According to DD-RSH-CAM with spin-orbit coupling, triclinic ordered Cs2Te1.5S1.5 (No. 1) has a calculated difference between the lowest direct and fundamental band gaps (E_dir − Eg) in DD-RSH-CAM of 0.04 eV.

At the DFT-r2SCAN level, monoclinic Ca2Sc4SiSe5 (No. 10) shows a formation enthalpy of -1.84 eV atom⁻¹.

At the DFT-r2SCAN level, tetragonal FeNiBe2(110) (No. 123) shows a vacuum work function of 4.91 eV.

At the strained cells' levels (r2SCAN, without spin-orbit coupling) level, rhombohedral Mg17HgSi9 (No. 146) (temperature: 300, bands: hse06, carriers: holes, doping: 19) shows a hole deformation potential of 2.5 eV.

According to DFT-r2SCAN, the (3-1-21) surface of Bi12O17(CO3) (R3) has a surface energy per unit area of 0.56 J m⁻².

At the DFT-r2SCAN level, hexagonal ThAsH (No. 187) shows a ρ_calc of 8.99 g/cm³, an E_compound − E_competing phases of -134 meV atom⁻¹ and a cohesive energy of 4.98 eV atom⁻¹.

According to Boltzmann transport in two models of scattering (r2SCAN's bands fitted to HSE06's, with spin-orbit coupling), tetragonal WSi2 (No. 139) has a two-signed S(600 K) of 9 μV K⁻¹.

At the r2SCAN with independent particles and HSE06's gap level, rhombohedral LuSb3O6 (No. 148) (gap: HSE06, wavelength: 589, thickness: 500) shows a spread in the absorption edge across light polarizations of 0.00 eV, an α at λ = 589 nm of 0.00 per μm, a theoretical maximum solar cell efficiency for a film 500 nm thick of 0.3 %, an electronic contribution to the relative permittivity at the independent-particle level of 4.74 and an Abbe number (νd) of 16.8.